compound, space group, case, theory, remark, result
CuBr(110), -, "top Cu atom (originally bonded to 3 Br) carrying 2 NH3, surface area of 1.78 nm² per cell", r2SCAN+rVV10, "a state is an ion pair, not a neutral adsorbed molecule; the whole slab distorted, so it may not be the real surface", "atoms-in-molecules (AIM) Bader charge of Cu 0.56 e; Q_Bader(ligands, total) 0.27 e; outward displacement of the Cu atom 1.96 Å; remaining surface coordination of the Cu atom, ligands excluded 0"
hafnon (HfSiO4), -, "Ge dopant on a Hf site, spin-polarized, total moment 0 μB at charge state 0 and 1 μB at charge state -1", r2SCAN meta-GGA, "one charge is never the lowest (negative U); such barriers missed their lab check, and real ones can be far lower", "classical electron capture barrier at charge 0 from the configuration coordinate diagram 0.20 eV; electron capture barrier from Marcus theory (initial charge state 0) 0.28 eV; hole capture barrier E_b (classical, CCD, initial charge state q = -1) 0.98 eV; Marcus-theory energy barrier to hole capture, initial charge -1 0.51 eV"
OH-terminated m-HfO2(001) (7.6 bridging OH nm⁻²), -, "surface Hf atom (bonded to 5 O, and to F of the adsorbate; 1.2 Å below the adsorbate-free surface's top heavy atom) beside reacted XeF2 (split into Xe (with no bond to the surface) and 2 × F (on Hf)), surface coverage 0.95 nm⁻²", PBEsol ΔSCF on r2SCAN+rVV10 geometries, "its lab check passed, but had no case like this; other products may be lower; less sure for a transition metal in a compound", Hf 4f7/2 BE shift from the substrate signal 0.46 eV
beta-SiC, -, "defect pair of an Al dopant on a Si site and an Al dopant on a Si site, 3C polytype, charge -1, spin 1/2, about C2v symmetry, nucleus: C with 4 Si at 1.88 to 1.90 Å, 6.17 Å from the atom with the most spin, mean of 2 alike", r2SCAN on HSE06 geometries, -, site spin magnetisation (Voronoi-cell integration) 0.025 electrons
"ZrO2 (polar orthorhombic, Pca2_1) co-doped with Al on 6.25% and Si on 3.12% of cation sites, with charge-compensating vacancies on 1.56% of the O sublattice", -, "zero stress, single Zr29Al2SiO63 SQS, homogeneous polarization switching via Pbcm, O ions crossing the cation planes", r2SCAN meta-GGA, the same calculation in r2SCAN+rVV10 missed its lab check; the polar phase is strongly distorted; real films switch at far lower fields, "intrinsic coercive field from the maximum slope of the switching path, forward 13.9 MV/cm; homogeneous-switching coercive field from the path's steepest slope, backward 32.6 MV/cm"
Si, No. 227, "Na interstitial at the interstitial-type Frank partial dislocation, Burgers vector 1/3⟨111⟩, line along ⟨110⟩, fault plane (111), core structure: 5/7 ring, with every atom fourfold, one defect per 15.4 Å of line", r2SCAN meta-GGA, this method missed its lab check, "defect–dislocation binding energy at E_F = E_V + 0.16 eV, positive for attraction 1.10 eV; defect–dislocation binding energy at E_F = E_V + 0.42 eV, positive for attraction 1.10 eV"
gas-phase reaction IrCl(CO)3 + HI → IrI(CO)3 + HCl, -, -, ωB97M-V//ωB97X-D3(BJ), -, "transmission coefficient κ (Eckart tunneling, highest TS, 100 °C) 1.1; transmission coefficient κ (Eckart tunneling, highest TS, 200 °C) 1.1; transmission coefficient κ (Eckart tunneling, highest TS, 300 °C) 1; transmission coefficient κ (Eckart tunneling, highest TS, 400 °C) 1"
"aqueous cleavage of the Si-Si bond of SiH(OH)-Si on an edge of a ten-atom cage cut from silicon and capped with H, as on a (100) face (a cluster model of silicon) by acid hydrolysis with H3O⁺", -, "explicit solvation by 3 further H2O, 1 mol dm⁻³ etchant, direct mechanism involving no adduct, as an alternative to the lowest route found", PBE0-D3(BJ)/SMD//B3LYP-D4, "this method missed its lab check; probably too high, as the hydronium must stay beside the bond", "free energy of activation ΔG_act (25 °C, max. rise from reactants or any prior minimum) 141.3 kJ mol⁻¹"
free-standing (100) slab of polar orthorhombic (Pca21) ZrO2 with 6 cation layers, -, "polarization axis c, 1×2 in-plane supercell, no surface passivation, 2 Zr replaced by Sc plus 1 O vacancy per 51 Å², substitution one cation layer below the outermost", PBEsol on r2SCAN+rVV10 geometries, the same calculation in r2SCAN+rVV10 missed its lab check; includes a move of the O vacancy to the surface; includes a rearrangement of a face with the dopants in the middle, "scandium segregation energy relative to the mid-slab position, negative values favorable -0.194 eV per Sc"
"clean NiSi(010) (Pnma setting, b the shortest axis)", -, "Ta atom (bonded to 4 N) of intact adsorbed Ta(NtBu)(NEt2)3, surface coverage 0.44 nm⁻²", r2SCAN ΔSCF on r2SCAN+rVV10 geometries, "its lab check passed, but had no case like this; the thin slab distorts; the surface is metastable, as it has a lower form; its calibration, in a metal, may not carry over; less sure for a transition metal in a compound", "binding energy of the Ta 4f7/2 photoemission line (zero at the Fermi level, calibrated using one measured line) 24.40 eV"
beta-Ga2O3, No. 12, "defect pair of interstitial O and interstitial H, spin-polarized, total moment 0 μB at charge state +1 and 1 μB at charge state 0", r2SCAN meta-GGA, a lower electronic state was found; one charge is never the lowest (negative U); such values missed their lab check, Franck–Condon relaxation energy in charge state +1 after a vertical transition from charge state 0 2.39 eV
single Hf adatom at a close-packed step on vicinal Mo(110), -, -, transition-state theory on r2SCAN+rVV10, this method missed its lab check on barriers; the slab's magnetism may be an artefact, "hopping rate per path along the step edge, at its foot, at 25 °C 3800 s⁻¹; hopping rate per path along the step edge, at its foot, at 100 °C 210000 s⁻¹; hopping rate per path along the step edge, at its foot, at 250 °C 2e+07 s⁻¹; hopping rate per path along the step edge, at its foot, at 400 °C 2.6e+08 s⁻¹"
near-surface N diffusion into the Al-terminated NiAl(100) slab, -, "4.5 nitrogen adatoms per square nanometer (3 per cell), all left on the surface but the most weakly bound, which moves from its best surface site to its best buried site no deeper than 2.15 Å", RPBE on rescaled rev-vdW-DF2 geometries, not checked against measurements, "E_a (overall, without ZPE) 1.89 eV"
reaction SiF* → F* + Si* on Si-terminated tetragonal WSi2(112) precovered with 12.1 O per nm², -, in-plane cell area 1.24 nm², rev-vdW-DF2, "the surface itself rearranges; the layer rearranges into a higher form than its reference, and a lower one may exist; may include a further rebuilding of the surface", "breaking F-Si bond distance at the TS 1.84 Å; transition-state imaginary-mode wavenumber with immobile slab atoms, sign dropped 141 cm-1; transition-state net Bader charge of the adsorbate -0.42 e; zero-point energy contribution to the forward activation barrier -0.02 eV"
bare rutile SnO2(110), -, "ordered monolayer of the sulfonic acid C12H26O3S (R-SO3H → RSO3* + H*, R = dodecyl, H* on a surface anion), packing density 4.66 molecules/nm², 2 per supercell", rev-vdW-DF2, this kind of calculation missed its lab check; sensitive to the slab's thickness; such tilts were far too large; not every molecule is bonded to the surface, avg. tail tilt vs. surface normal 36 °
"Si(CH3)3-OH + H2O reaction (aqueous, H3PO4-assisted, Si-O cleavage, low-k OSG cluster model)", -, "explicit solvation by 3 further H2O, 1 mol dm⁻³ etchant, direct mechanism involving no adduct, as an alternative to the lowest route found", LC-ωPBE-D3(BJ)/SMD//B3LYP-D4, this method missed its lab check, "free energy of activation ΔG_act (25 °C, max. rise from reactants or any prior minimum) 81.8 kJ mol⁻¹"
amorphous In-Zn oxide (In:Zn = 1:2), -, "O atom (neighbours Zn at 1.98 Å (which has 4 O), Zn at 2.04 Å (4 O), Zn at 2.06 Å (4 O), In at 2.17 Å (6 O)), defect-free, quenched sample 7, 1 eV broadening, energy scale calibrated to ZnO's measured peak", r2SCAN with a full core hole, not checked against measurements; a learned potential made the glass, oxygen K-edge photoabsorption cross section at peak 1 of 3 0.94 Mb; O K-edge XAS peak cross-section (peak 2 of 3) 1.04 Mb; maximum cross-section of the 3rd of 3 peaks in the O K-edge absorption spectrum 0.45 Mb
wurtzite AlN, No. 186, "defect pair of a Ti dopant on an Al site and a Ca dopant on an Al site, charge -1, spin 1/2, about Cs symmetry, nucleus: Ca with 5 N at 2.18 to 2.93 Å, part of the defect, 3.11 Å from the atom with the most spin", r2SCAN on HSE06 geometries, the isotropic part lacks core polarization, ⁴³Ca Fermi-contact hyperfine constant 0.58 MHz; anisotropic ⁴³Ca hyperfine constant b (A∥ = a + 2b) -0.16 MHz
zircon-type ZrSiO4, -, "defect pair of interstitial H and an Y dopant on a Zr site, charge -1, spin 1/2, about C1 symmetry, nucleus: Si with 4 O at 1.59 to 1.68 Å, 3.9 Å from the atom with the most spin", HSE06 hybrid DFT, this charge is never the stable one; the isotropic part lacks core polarization, ²⁹Si A-tensor principal component of least magnitude -6.12 MHz; ²⁹Si hyperfine parameter A_2 (principal values ordered by magnitude) -6.20 MHz; largest-magnitude principal component of A(²⁹Si) -7.76 MHz
non-crystalline In–Ga–Zn oxide with [In]:[Ga]:[Zn] = 1:1:2, -, "In atom (bonded to 5 O; to 6 O without the defect; 2.41 Å from the defect) at an O vacancy (charge +2; the missing O was bonded to 4 In; nearest metals In at 2.3 Å, In at 2.4 Å, In at 2.4 Å, Zn at 2.8 Å and In at 3.3 Å)", r2SCAN meta-GGA, "not checked against measurements; a learned potential made the glass; includes a lasting rearrangement of the glass; without the cell's charged background, about 0.2 eV higher per unit of positive charge; with the core hole its sign may differ", initial-state In 1s core-level binding energy shift relative to the In average in the defect-free film 0.05 eV; initial-state indium 1s core-electron binding energy minus that of the same atom without the defect 0.37 eV
H2O2* → 2 OH* on Cl-precovered Rh(111) (6.0 Cl/nm²), -, in-plane cell area 1.01 nm², harmonic transition-state theory on optB88-vdW//rev-vdW-DF2, the same calculation in rev-vdW-DF2 missed its lab check on clean surfaces' barriers; the saddle has no imaginary mode on a rigid slab; the saddle is mainly another motion than the bond's breaking, "log10 of the reverse rate coefficient in s⁻¹ per surface site at 300 °C, for unit coverages of the reacting species -7.5"
Al3Hf, No. 139, "unsupported nanowire of diameter 0.94 nm with its axis along [001], made, Al3Ti-type (D022), 36 atoms per axial period, composition Al27Hf9", r2SCAN meta-GGA, partly reconstructed from the ideal cut; a lower structure may have been missed, "g(E_F), electronic density of states per atom at the Fermi level 0.472 states/(eV atom)"
GaAlSb2, No. 115, "Sn dopant on a Ga site, ordered alloy, elemental reference states for all atomic chemical potentials", r2SCAN+rVV10 with HSE06 band edges, not checked against measurements, energy of defect formation with the Fermi level at the gap centre 0.67 eV; most stable charge state with the Fermi level at midgap 1 e
non-crystalline In–Ga–Zn oxide with [In]:[Ga]:[Zn] = 1:1:4, -, "Zn atom (bonded to 4 O; 2.28 Å from the defect) at an O vacancy with one H 3.6 Å away (charge -1; as H on metal; the missing O was bonded to 2 In and 2 Zn; the metals nearest to the vacant site are In at 1.8 Å, In at 2.1 Å, Zn at 2.3 Å, Zn at 2.4 Å and In at 3.5 Å)", r2SCAN meta-GGA, "not checked against measurements; a learned potential made the glass; it may ionize in a larger cell; metals trap two of the electrons, and in HSE06 such forms are almost never as stable as charge +1; without the cell's charged background, about 0.2 eV higher per unit of positive charge; with the core hole its sign may differ", initial-state Zn 1s core-level binding energy shift relative to the Zn average in the defect-free film -0.16 eV; initial-state zinc 1s core-electron binding energy minus that of the same atom without the defect -0.12 eV